Computed values

| formula | space group | method | result |
|---|---|---|---|
| Y6ZnSi2S14 | P3 | r2SCAN | ⟨V<sub>Bader</sub>⟩(Y) 14.5 Å3; ⟨V<sub>Bader</sub>⟩(Zn) 10.8 Å3; ⟨V<sub>Bader</sub>⟩(Si) 5.3 Å3; ⟨V<sub>Bader</sub>⟩(S) 26.3 Å3 |
| YbCePo<sub>3</sub> | #63 | r2SCAN+rVV10 | average volume per atom 35 Å3/atom |
| PdLaSbO<sub>6</sub> | #149 | r2SCAN shifted to the HSE06 gap | refractive index in the long-wavelength limit 2.16; electronic dielectric constant 4.67; refractive index n (λ = 589 nm) 2.25; optical birefringence (λ → ∞) 0.117; birefringence at a wavelength of 589 nm 0.141; Abbe number 17 |
| ZnAu<sub>4</sub>Mg<sub>2</sub> | #12 | r2SCAN | V<sub>zz</sub> at the Mg nucleus 1.13 ×10²¹ V/m²; asymmetry parameter of the electric field gradient at Mg 0.21; magnitude of C<sub>Q</sub>(Mg) 5.41 MHz; highest zero-field quadrupole resonance frequency of the Mg nuclei 1.61 MHz; V<sub>zz</sub> at the Zn nucleus -1.83 ×10²¹ V/m²; asymmetry parameter of the electric field gradient at Zn 0.96 |
| ZrAg<sub>2</sub>Cs<sub>2</sub>S<sub>4</sub> | #21 | r2SCAN+rVV10 | VB1–VB2 splitting 0.14 eV |
| CuY<sub>4</sub>O<sub>7</sub> | #12 | r2SCAN+U | NN Cu–O separation 1.92 Å; NN Y–O separation 2.18 Å |
| IrMnY | #74 | r2SCAN | yttrium 4d occupation number per atom 2.2; mean energy of the filled yttrium 4d states measured from the Fermi level -2.48 eV; manganese 3d occupation number per atom 5.5; mean energy of the filled manganese 3d states measured from the Fermi level -3.17 eV; iridium 5d occupation number per atom 8.1; mean energy of the filled iridium 5d states measured from the Fermi level -2.85 eV |
| Au6AlBi | P4/mmm | r2SCAN | average volume per atom 20 Å3/atom |
| FeCu<sub>3</sub>Na<sub>4</sub>O<sub>8</sub> | #166 | r2SCAN+U | average volume per atom 10 Å3/atom |
| Rh<sub>3</sub>HfLa<sub>2</sub>As<sub>4</sub> | #115 | r2SCAN | magnitude of C<sub>Q</sub>(Hf) 745 MHz; highest zero-field quadrupole resonance frequency of the Hf nuclei 160 MHz |
| TaTe<sub>3</sub> | #11 | r2SCAN+rVV10 | tantalum 5d occupation number per atom 4.0; mean energy of the filled tantalum 5d states measured from the Fermi level -3.25 eV; tellurium 5s occupation number per atom 1.8; mean energy of the filled tellurium 5s states measured from the Fermi level -11.98 eV; tellurium 5p occupation number per atom 4.2; mean energy of the filled tellurium 5p states measured from the Fermi level -3.76 eV |
| Sr6Ag2In | Immm | r2SCAN | N(E<sub>F</sub>) 0.69 per eV per atom |
| Hf6AlSn | P4/mmm | r2SCAN | interband contribution to ε<sub>2</sub> at 3 eV 15; interband contribution to ε<sub>2</sub> at 5 eV 8.6 |
| C<sub>10</sub>H<sub>14</sub>O<sub>3</sub>Se | #2 | r2SCAN+rVV10 | hull distance 180 meV per atom; crystal binding energy relative to isolated atoms 4.58 eV per atom; crystal density 1.76 g/cc |
| Na3RuH7 | P42/mnm | r2SCAN shifted to the HSE06 gap | RI at 589 nm (polarization ⊥ c) 1.84; refractive index n<sub>c</sub> at 589 nm 1.85 |
| NiP<sub>2</sub> | #58 | r2SCAN | R at λ = 450 nm 56 %; R at λ = 550 nm 54 %; R at λ = 633 nm 56 %; R at λ = 650 nm 55 % |